Computed values

amorphous SiO2 with 4.1 OH per nm², etch step (*O)2SiF2 + HF(g) + HF(g) → (*O)SiF3 + *OH + HF(g) (HF breaking the Si-O back bond, with a second HF as the proton's relay; once the site has reacted with 1 HF), at a site where one Si atom starts bonded to F at 1.57, F at 1.58, O at 1.59, O at 1.61 Å, 1.45 nm² cell
functional: rev-vdW-DF2//r²SCAN+rVV10
remark: not checked against measurements; one patch of a glass that a learned potential made; one site of one small amorphous model; the surface is metastable, as it has a lower form
total adsorption energy of both molecules before reaction, negative if bound: -1.21 eV
ΔE (separated reactants → separated products): -0.62 eV
reaction energy to the adsorbed products, referenced to the separated reactants, excluding desorption: -1.14 eV
energy to desorb the gaseous product: 0.52 eV